When an aluminum-for-zirconium substitution neighboring a nitrogen-for-oxygen substitution (Al_Zr–N_O) in m-ZrO2 (charge +1, spin 1/2, on the O site with 3 Zr at a mean 2.09 Å, about C1 symmetry, nucleus: Zr with 7 O at 2.01 to 2.37 Å, 2.97 Å from the atom with the most spin) is calculated with r2SCAN on HSE06 geometries (remark: this charge is never the stable one), the quadrupole interaction constant eQV_zz/h for zirconium-91 is -38.3 MHz and the atomic spin population (Voronoi partitioning) is 0.005 electrons.